Simulation summary

r2SCAN+rVV10 gives the etch step (*Si)SiCl3 + Cl(g) → *Si• + SiCl4(g) (Cl• breaking the last Si-Si back bond; once the site has reacted with 2 Cl2) on 2×1-reconstructed Si0.5Ge0.5(100) surface, one Cl per dimer atom (site with one Si initially bonded to three Cl (2.05, 2.06, 2.06 Å) and one Si (2.46 Å), cell area 1.22 nm²) (remark: includes the strain of a crowded layer; one random arrangement of the alloy) a r(Si-Cl) at the TS, bond formed of 2.87 angstrom, a Si–Si distance at the saddle point, bond broken by the reaction of 2.54 angstrom and a lower-bound estimate of the imaginary harmonic frequency at the transition state of 233 cm^-1.